First-principles data

r2SCAN+SOC predicts that TiInSi (Cmcm) has an average DOS within approximately ±0.2 eV of the Fermi level of 0.441 states/eV per atom.
MS0 gives Rh3Al (Pm-3m) an average volume per atom of 13.5 A^3/atom.
PET-MAD-S 1.6+D3(BJ) (machine-learned potential) predicts that PoTe3Cl4 (Cm, #8) has a formation energy of -0.50 eV atom⁻¹.
HSE06+D3(BJ) predicts that Au2SiTe3 (Cmc21) has a computed E_g (direct) of 1.213 eV.
PBEsol predicts that Ba3CaTe4 (Cmmm) (-2% biaxial strain in the (001) plane) (remark: doubtful) has a total (electronic + ionic) dielectric constant of 13.6.
PBEsol predicts that IrNiCu (I4mm) has an average DOS within approximately ±0.2 eV of the Fermi level of 1.306 states/eV per atom, an avg. Fermi velocity v_F of 2.619 10⁵ m/s, a G_VRH of 99.22 GPa, an aggregate Young's modulus Y (VRH) of 262.0 GPa, an elastic constant C11 of 400.6 GPa and an elastic constant C12 of 165.5 GPa.
HSE12s gives Ir3SnPb2 (R32, #155) an average DOS within approximately ±0.4 eV of the Fermi level of 0.333 states/eV per atom and an enthalpy of mixing ΔH_mix from the P63/mmc end members IrSn and IrPb of 1.691 meV/atom.
HSE06 gives L12 Pt3Sn ((001) biaxial strain, ε = +2%) (remark: without LO-TO splitting) a top zone-centre optical mode of 174 cm^-1.
HSE06 gives ordered CuAlS1.5Te0.5 (C2, #5) ((100) biaxial strain, ε = +1.5%) a computed E_gap of 2.33 eV.
HSE12 gives K2LiI2Br (Immm, #71) a computed E_gap of 5.24 eV.
r2SCAN gives Ti2Si (P-62m, #189) a cell parameter a of 6.861 Å, a c-axis lattice parameter of 3.457 Å, a mass density of 4.377 g cm⁻³, an average distance from each atom to its closest neighbor of 2.579 Å and a closest interatomic contact involving titanium of 2.477 Å.
PBEsol predicts that Li4Sn2Se3STe2 (P1) has a transverse acoustic velocity v_T in polycrystalline form of 1.565 km s⁻¹ and a θ_D from elastic constants of 175.1 K.
r2SCAN predicts that Al5P2As2Bi (R3m, #160) has a cell parameter a of 4.041 Å, a c-axis lattice parameter of 49.83 Å, a mass density of 3.928 g cm⁻³, an average distance from each atom to its closest neighbor of 2.438 Å, a d_min(Al–first shell) of 2.367 Å and a maximum first-shell bond length around aluminum of 2.716 Å.
PBEsol predicts that Na2ScBO4 (I-4) (remark: without LO-TO splitting) has a top zone-centre optical mode of 832 cm^-1.
DD-r2SCANH gives LiScTe2 (P3m1, #156) a computed E_gap of 1.54 eV.
PBEsol predicts that BaSe2 (I4/mcm, #140) has a lowest optical-branch frequency at the BZ center (negative for an imaginary mode) of -50.83 cm^-1.
EAM (force field) predicts that Ni7Al (I4/mmm) has a G_VRH of 73.65 GPa, an aggregate Young's modulus Y (VRH) of 194.0 GPa, an elastic constant C11 of 224.2 GPa, an elastic constant C12 of 157.7 GPa, an elastic constant C13 of 154.7 GPa and an elastic constant C33 of 212.2 GPa.
PBEsol gives K2CaZrS4 (P2/m, #10) (remark: doubtful) an average high-frequency dielectric constant of 5.579 and a zero-frequency electronic refractive index (directional average) of 2.362.
r2SCAN predicts that HfPdNi2Ge2 (P4mm) (+1% biaxial strain in the (001) plane) has a cell parameter a of 3.799 Å, a c-axis lattice parameter of 6.136 Å, a mass density of 10.27 g cm⁻³, an average distance from each atom to its closest neighbor of 2.456 Å, a d_min(Pd–first shell) of 2.529 Å and a maximum first-shell bond length around palladium of 3.316 Å.
PBEsol gives InTiZnGa (Pmmm) an average DOS within approximately ±0.2 eV of the Fermi level of 0.312 states/eV per atom, an avg. Fermi velocity v_F of 6.377 10⁵ m/s, a G_VRH of 64.93 GPa, an aggregate Young's modulus Y (VRH) of 161.5 GPa, an orientationally averaged unscreened plasma frequency of 4.907 eV and a ⟨ρλ⟩ (orientational average) of 14.97 10⁻¹⁶ Ω m².
HSE06 predicts that Heusler MnCo2Si (Fm-3m, #225) (ε_biax = +4.5% in the (110) plane, all other strains zero) (remark: without LO-TO splitting) has a top zone-centre optical mode of 304 cm^-1.
PET-OMat-S (machine-learned potential) gives CaNiZnAl2 (I4mm, #107) a lowest optical-branch frequency at the BZ center (negative for an imaginary mode) of 123.8 cm^-1.
PBEsol predicts that ordered Ba0.75Ca0.25S (Cmmm, #65) has a total (electronic + ionic) dielectric constant of 16.6.
PBEsol predicts that YInSc2Al2N6 (Cm) (+1.5% shear strain between [001] and [010]) has a total (electronic + ionic) dielectric constant of 42.6.